CH2CH2OH adsorbed on Ru(0001) precovered with 1.9 chd per nm², 1.59 nm² cell, chd: 1,3-cyclohexadiene by r2SCAN+rVV10//rev-vdW-DF2 (remark: the same calculation in rev-vdW-DF2 missed its lab check on clean surfaces; the clean surface's cell may differ in width) => change in adsorbate binding energy from the clean surface (positive = weakened, negative = strengthened) 0.44 eV
COOH on Mo(321) in the presence of preadsorbed acac (1.8 ligands/nm²), 1.67 nm² cell, acac: acetylacetonate by RPBE//rev-vdW-DF2 (remark: the same calculation in rev-vdW-DF2 missed its lab check on clean surfaces; the layer has a lower arrangement that the search missed; the clean surface's cell may differ in width) => change in adsorbate binding energy from the clean surface (positive = weakened, negative = strengthened) 0.14 eV
atomic H adsorbed on Ni/Si-terminated NiSi(111) precovered with 1.3 (EtCp) per nm², surface cell area 1.54 nm² by r2SCAN+rVV10//rev-vdW-DF2 (remark: the same calculation in rev-vdW-DF2 missed its lab check on clean surfaces; the clean surface's cell may differ in width) => change in adsorbate binding energy from the clean surface (positive = weakened, negative = strengthened) -0.01 eV
adsorbed CH₃OH on the rhodium (211) surface already bearing 1.7 methylcyclopentadienyl groups per square nanometer, surface cell area 1.78 nm² by rev-vdW-DF2 (remark: this method missed its lab check on clean surfaces; the layer has a lower arrangement that the search missed; the clean surface's cell may differ in width) => change in adsorbate binding energy from the clean surface (positive = weakened, negative = strengthened) 0.02 eV
Ru(EtCp)2 adsorbed on Al-terminated RuAl(100) precovered with 6.2 CH3 per nm², surface cell area 1.61 nm² by RPBE//rev-vdW-DF2 (remark: the same calculation in rev-vdW-DF2 missed its lab check on clean surfaces; it binds differently on the clean surface) => change in adsorbate binding energy from the clean surface (positive = weakened, negative = strengthened) 0.99 eV
CH₂CCH₂ adsorbed on CH₃C-precovered Ir(111) with 6.2 CH₃C per nm², surface cell area 1.61 nm² by r2SCAN+rVV10//rev-vdW-DF2 (remark: the same calculation in rev-vdW-DF2 missed its lab check on clean surfaces; the clean surface's cell may differ in width) => change in adsorbate binding energy from the clean surface (positive = weakened, negative = strengthened) 0.90 eV
MoBr₄ on Si-terminated Mo₃Si(110) with 14.8 H atoms per nm² preadsorbed, surface cell area 1.35 nm² by optB88-vdW//rev-vdW-DF2 (remark: the same calculation in rev-vdW-DF2 missed its lab check on clean surfaces; the layer rearranges into a higher form than its reference, and a lower one may exist; an adsorbed state may be short-lived; it may split as it lands) => change in adsorbate binding energy from the clean surface (positive = weakened, negative = strengthened) 0.66 eV
SiH3SiH2 adsorbed on Si-terminated CoSi2(111) precovered with 1.3 iPr-amd per nm², 1.49 nm² cell, iPr-amd: N,N'-diisopropylacetamidinate by r2SCAN+rVV10//rev-vdW-DF2 (remark: the same calculation in rev-vdW-DF2 missed its lab check on clean surfaces; a bond is so stretched that an adsorbate may be little more than its pieces; the clean surface was searched harder than the layer; the clean surface's cell may differ in width) => change in adsorbate binding energy from the clean surface (positive = weakened, negative = strengthened) 0.70 eV
Ru(CO)4 adsorbed on Ru/Si-terminated CsCl-type RuSi(110) precovered with 6.2 CH3 per nm², 0.97 nm² cell by rev-vdW-DF2 (remark: this method missed its lab check on clean surfaces; the surface itself rearranges; an adsorbed state may be short-lived; it may split as it lands) => change in adsorbate binding energy from the clean surface (positive = weakened, negative = strengthened) 0.81 eV
Cu(P(CH3)3)Cp adsorbed on Al-terminated θ-CuAl2(001) precovered with 3.3 (Cp) per nm², surface cell area 1.83 nm² by RPBE//rev-vdW-DF2 (remark: the same calculation in rev-vdW-DF2 missed its lab check on clean surfaces; the search may have missed a lower arrangement of the layer; it binds differently on the clean surface) => change in adsorbate binding energy from the clean surface (positive = weakened, negative = strengthened) 0.96 eV
SiH₄ adsorbed on Si-terminated IrSi(011) (axes b < a < c) with 8.9 Cl per nm² adsorbed beforehand, surface cell area 1.57 nm² by optB88-vdW//rev-vdW-DF2 (remark: the same calculation in rev-vdW-DF2 missed its lab check on clean surfaces; an adsorbed state may be short-lived) => change in adsorbate binding energy from the clean surface (positive = weakened, negative = strengthened) 0.01 eV
WOCl₄ adsorbed on the silicon-terminated (112) face of tetragonal WSi₂ already covered with 7.2 hydrogen atoms per square nanometer, surface cell area 1.24 nm² by rev-vdW-DF2 (remark: this method missed its lab check on clean surfaces; the layer rearranges into a higher form than its reference, and a lower one may exist; an adsorbed state may be short-lived) => change in adsorbate binding energy from the clean surface (positive = weakened, negative = strengthened) 0.70 eV
AlH(CH₃)₂(ads) on (Al,Ir)-terminated IrAl(110) with preadsorbed Al (3.9 nm⁻²), surface cell area 1.02 nm² by rev-vdW-DF2 (remark: this method missed its lab check on clean surfaces; it may split as it lands; a bond is so stretched that an adsorbate may be little more than its pieces; the clean surface was searched harder than the layer) => change in adsorbate binding energy from the clean surface (positive = weakened, negative = strengthened) 1.07 eV
SiH3CH3 adsorbed on Si-terminated tetragonal MoSi2(112) precovered with 3.6 (Cp) per nm², surface cell area 1.65 nm² by RPBE//rev-vdW-DF2 (remark: the same calculation in rev-vdW-DF2 missed its lab check on clean surfaces; the search may have missed a lower arrangement of the layer; the clean surface's cell may differ in width) => change in adsorbate binding energy from the clean surface (positive = weakened, negative = strengthened) 0.07 eV